Computed values

rigid-ion Morse (force field) run on tetragonal Zr3TiO8 (I-42m), (110)-plane biaxial strain: +1% finished: total energy per atom referenced to zero strain = 2.174 meV/atom, mean in-plane stress σ∥ (positive = tensile) = 3.028 GPa
MACE-MPA-0 (machine-learned potential) run on trigonal PtSeTe (P3m1), uniaxially strained by +1.2% along [11-20] (remark: doubtful: it relaxed to a cell whose proportions differ from the given one's by over 8%) finished: total energy per atom referenced to zero strain = 0.995 meV/atom, stress along the uniaxial loading direction (positive for tension) = 1.124 GPa
MACE-MPA-0 (machine-learned potential) run on AuAlTe2 (P3m1), -2.4% biaxial strain in the (0001) plane finished: total energy per atom referenced to zero strain = 6.558 meV/atom, mean in-plane stress σ∥ (positive = tensile) = -1.412 GPa
DFT-PBE run on C54 titanium disilicide, uniaxially strained by -1.2% along [010] finished: total energy per atom referenced to zero strain = 2.082 meV/atom, stress along the uniaxial loading direction (positive for tension) = -3.824 GPa
RPBE run on ScSbSe2Te, 2D sheet, +0.5% equibiaxial in-plane strain finished: total energy per atom referenced to zero strain = 0.313 meV/atom, mean in-plane stress (σxx + σyy)/2 (negative in compression) = 0.426 N/m
PET-OMAD-S (machine-learned potential) run on LaNi2Si3 (P6/mmm), +2.4% biaxial strain in the (0001) plane, other dimensions held finished: total energy per atom referenced to zero strain = 14.27 meV/atom, mean in-plane stress σ∥ (positive = tensile) = 6.094 GPa
EAM (force field) run on dhcp Al (P63/mmc), +0.75% shear strain between [1-100] and [11-20] finished: total energy per atom referenced to zero strain = 0.104 meV/atom, τ = 0.264 GPa
PET-OMat-S (machine-learned potential) run on trigonal Si3C2Sn (P3m1), +2.4% (0001) biaxial strain, out-of-plane dimension fixed finished: total energy per atom referenced to zero strain = 12.23 meV/atom, mean in-plane stress σ∥ (positive = tensile) = 4.894 GPa
Stillinger-Weber (force field) run on HgZnSe2 (P3m1), -1% uniaxial strain along [0001] finished: total energy per atom referenced to zero strain = 0.507 meV/atom, stress along the uniaxial loading direction (positive for tension) = -0.639 GPa
GFN1-xTB (tight binding) run on WSSe (P-3m1), -1.5% biaxial strain in the (0001) plane finished: total energy per atom referenced to zero strain = 5.720 meV/atom, mean in-plane stress σ∥ (positive = tensile) = -3.474 GPa
PET-OMAD-S+D3(BJ) (machine-learned potential) run on Cu2GaAlS4 (I-4), +2.25% biaxial strain in the (001) plane, other dimensions held finished: total energy per atom referenced to zero strain = 10.44 meV/atom, mean in-plane stress σ∥ (positive = tensile) = 4.005 GPa
PET-OMat-S (machine-learned potential) run on perite (PbBiO2Cl), +6.75% shear, axes [010] and [001] finished: total energy per atom referenced to zero strain = 3.222 meV/atom, τ = 0.801 GPa
vdW-DF-cx run on trigonal SnSSe (P-3m1), (0001)-plane biaxial strain: -1.6% finished: total energy per atom referenced to zero strain = 4.964 meV/atom, mean in-plane stress σ∥ (positive = tensile) = -2.057 GPa
PET-OMat-S (machine-learned potential) run on VAl (P-6m2), +1.5% biaxial strain in the (0001) plane finished: total energy per atom referenced to zero strain = 6.534 meV/atom, mean in-plane stress σ∥ (positive = tensile) = 4.147 GPa
DFT (LDA) run on hexagonal WMoS2Se2 (P-6m2), (0001)-plane biaxial strain: +1.5% finished: total energy per atom referenced to zero strain = 6.389 meV/atom, mean in-plane stress σ∥ (positive = tensile) = 3.918 GPa
PET-MAD-S 1.6 (machine-learned potential) run on rhombohedral ZrMoN2 (R-3m), (0001)-plane biaxial strain: +1.5% finished: total energy per atom referenced to zero strain = 5.364 meV/atom, mean in-plane stress σ∥ (positive = tensile) = 5.256 GPa
vdW-DF-cx run on 2H-molybdenum ditelluride (P6_3/mmc), uniaxially strained by -1% along [11-20] finished: total energy per atom referenced to zero strain = 1.089 meV/atom, stress along the uniaxial loading direction (positive for tension) = -1.294 GPa
DFT-PBEsol run on Al8AsPSb6 (Amm2), +1.8% shear strain between [001] and [100] finished: total energy per atom referenced to zero strain = 1.096 meV/atom, τ = 0.717 GPa
PBEsol+D3(BJ) run on hexagonal cadmium selenide, uniaxially strained by -1% along [0001] finished: total energy per atom referenced to zero strain = 0.443 meV/atom, stress along the uniaxial loading direction (positive for tension) = -0.515 GPa
MACE-MPA-0 (machine-learned potential) run on Fe2Ni (I4/mmm), -1.6% biaxial strain in the (001) plane finished: total energy per atom referenced to zero strain = 4.197 meV/atom, mean in-plane stress σ∥ (positive = tensile) = -3.768 GPa
r2SCAN+rVV10 run on t-selenium, +1% (0001) biaxial strain, out-of-plane dimension fixed finished: total energy per atom referenced to zero strain = 0.266 meV/atom, mean in-plane stress σ∥ (positive = tensile) = 0.290 GPa
MACE-MPA-0 (machine-learned potential) run on monoclinic Nb2AsP (Pc), +3% (001) biaxial strain, out-of-plane dimension fixed finished: total energy per atom referenced to zero strain = 37.60 meV/atom, mean in-plane stress σ∥ (positive = tensile) = 10.91 GPa
DFT-PBEsol run on L10 FeNi (P4/mmm), (001)-plane biaxial strain: +1% (remark: doubtful) finished: total energy per atom referenced to zero strain = 1.410 meV/atom
EAM (force field) run on orthorhombic AuCuAl4 (Cccm), uniaxially strained by -2.4% along [100] (remark: doubtful: it relaxed to a cell whose proportions differ from the given one's by over 8%) finished: total energy per atom referenced to zero strain = 1.366 meV/atom, stress along the uniaxial loading direction (positive for tension) = -1.092 GPa